- Sr3GeS4 (Pmn21), holes: HSE06 + spin-orbit coupling maximum PF/τ at 300 K 7.6 ×10¹⁰ W/(m K² s), maximum PF/τ at 600 K 15 ×10¹⁰ W/(m K² s), maximum PF/τ at 900 K 22 ×10¹⁰ W/(m K² s)
- Ag2Se (Pnma), electrons: HSE06 + spin-orbit coupling maximum PF/τ at 300 K 3.8 ×10¹⁰ W/(m K² s), maximum PF/τ at 600 K 8.2 ×10¹⁰ W/(m K² s), maximum PF/τ at 900 K 13 ×10¹⁰ W/(m K² s)
- tungsten sulfoselenide (P-3m1), holes: r2SCAN + spin-orbit coupling (remark: The undoped crystal's own electrons and holes change the coefficient by 10 μV/K or more up to 10¹⁸ per cm³ at 900 K, and the second set's often at heavier doping and lower temperature too. Those values hang on the gap, and on giving electrons and holes the same relaxation time. r2SCAN usually makes a gap too narrow. HSE06 gives these bands a gap of 1.33 eV) (S²σ/τ)_max at T = 600 K subject to abs(S) ≥ 100 μV/K 8.6 ×10¹⁰ W/(m K² s), (S²σ/τ)_max at T = 900 K subject to abs(S) ≥ 100 μV/K 16 ×10¹⁰ W/(m K² s)
- SrMg5Bi4 (P-3m1), conduction-band electrons: r2SCAN + spin-orbit coupling (remark: The undoped crystal's own electrons and holes change the coefficient by 10 μV/K or more up to 10¹⁹ per cm³ at 300 K, up to 10²⁰ at 600 K and up to 10²⁰ at 900 K, and the second set's often at heavier doping and lower temperature too. Those values hang on the gap, and on giving electrons and holes the same relaxation time. r2SCAN usually makes a gap too narrow. HSE06 gives these bands no gap) maximum PF/τ at 300 K 15 ×10¹⁰ W/(m K² s), maximum PF/τ at 600 K 30 ×10¹⁰ W/(m K² s), maximum PF/τ at 900 K 42 ×10¹⁰ W/(m K² s)
- CuGeIrS4 (Imma), holes: r2SCAN + spin-orbit coupling (remark: The undoped crystal's own electrons and holes change the coefficient by 10 μV/K or more up to 10¹⁹ per cm³ at 900 K, and the second set's often at heavier doping and lower temperature too. Those values, of which some even have their sign reversed, hang on the gap, and on giving electrons and holes the same relaxation time. r2SCAN usually makes a gap too narrow. HSE06 gives these bands a gap of 1.37 eV) maximum PF/τ at 300 K 12 ×10¹⁰ W/(m K² s), maximum PF/τ at 600 K 31 ×10¹⁰ W/(m K² s), maximum PF/τ at 900 K 42 ×10¹⁰ W/(m K² s)
- Ca2ScTaO6 (P21/c), conduction-band electrons: r2SCAN + spin-orbit coupling (S²σ/τ)_max at T = 300 K subject to abs(S) ≥ 100 μV/K 14 ×10¹⁰ W/(m K² s)
- Ga2Se2S (Cc), electrons: HSE06 + spin-orbit coupling (S²σ/τ)_max at T = 600 K subject to abs(S) ≥ 100 μV/K 5.2 ×10¹⁰ W/(m K² s), (S²σ/τ)_max at T = 900 K subject to abs(S) ≥ 100 μV/K 11 ×10¹⁰ W/(m K² s)
- chalcopyrite ZnSiSb2, holes: r2SCAN + spin-orbit coupling (remark: The undoped crystal's own electrons and holes change the coefficient by 10 μV/K or more up to 10¹⁹ per cm³ at 900 K, and the second set's often at heavier doping and lower temperature too. Those values hang on the gap, and on giving electrons and holes the same relaxation time. r2SCAN usually makes a gap too narrow. HSE06 gives these bands a gap of 1.02 eV) (S²σ/τ)_max at T = 300 K subject to abs(S) ≥ 100 μV/K 4.4 ×10¹⁰ W/(m K² s), (S²σ/τ)_max at T = 600 K subject to abs(S) ≥ 100 μV/K 16 ×10¹⁰ W/(m K² s), (S²σ/τ)_max at T = 900 K subject to abs(S) ≥ 100 μV/K 37 ×10¹⁰ W/(m K² s)
- PrAlH6 (R-3m), holes: DFT-HSE06 (S²σ/τ)_max at T = 300 K subject to abs(S) ≥ 100 μV/K 18 ×10¹⁰ W/(m K² s)
- Zn2GaO2N (Cmc21), holes: r2SCAN + spin-orbit coupling maximum PF/τ at 300 K 14 ×10¹⁰ W/(m K² s), maximum PF/τ at 600 K 37 ×10¹⁰ W/(m K² s), maximum PF/τ at 900 K 52 ×10¹⁰ W/(m K² s)
- BaMgTe2O7 (Ama2), conduction-band electrons: r2SCAN + spin-orbit coupling maximum PF/τ at 300 K 9.2 ×10¹⁰ W/(m K² s), maximum PF/τ at 600 K 18 ×10¹⁰ W/(m K² s), maximum PF/τ at 900 K 24 ×10¹⁰ W/(m K² s)
- Ba2Sb2O2Se3 (C2/m), electrons: r2SCAN + spin-orbit coupling (remark: The undoped crystal's own electrons and holes change the coefficient by 10 μV/K or more up to 10¹⁸ per cm³ at 900 K, and the second set's often at heavier doping and lower temperature too. Those values hang on the gap, and on giving electrons and holes the same relaxation time. r2SCAN usually makes a gap too narrow. HSE06 gives these bands a gap of 1.39 eV) maximum PF/τ at 300 K 18 ×10¹⁰ W/(m K² s), maximum PF/τ at 600 K 29 ×10¹⁰ W/(m K² s), maximum PF/τ at 900 K 35 ×10¹⁰ W/(m K² s)
- KHoS2 (R-3m), holes: r2SCAN + spin-orbit coupling maximum PF/τ at 300 K 7.9 ×10¹⁰ W/(m K² s), maximum PF/τ at 600 K 20 ×10¹⁰ W/(m K² s), maximum PF/τ at 900 K 39 ×10¹⁰ W/(m K² s)
- Cu2MgS2 (P-3m1), conduction-band electrons: r2SCAN + spin-orbit coupling maximum PF/τ at 300 K 1.8 ×10¹⁰ W/(m K² s), maximum PF/τ at 600 K 10 ×10¹⁰ W/(m K² s), maximum PF/τ at 900 K 29 ×10¹⁰ W/(m K² s)
- KLi3PbO4 (P-1), conduction-band electrons: r2SCAN + spin-orbit coupling maximum PF/τ at 300 K 2.9 ×10¹⁰ W/(m K² s), maximum PF/τ at 600 K 7.8 ×10¹⁰ W/(m K² s), maximum PF/τ at 900 K 13 ×10¹⁰ W/(m K² s)
- cadmium hexacyanoosmate(II) (P-31m), conduction-band electrons: HSE06 + spin-orbit coupling maximum PF/τ at 300 K 12 ×10¹⁰ W/(m K² s), maximum PF/τ at 600 K 27 ×10¹⁰ W/(m K² s), maximum PF/τ at 900 K 39 ×10¹⁰ W/(m K² s)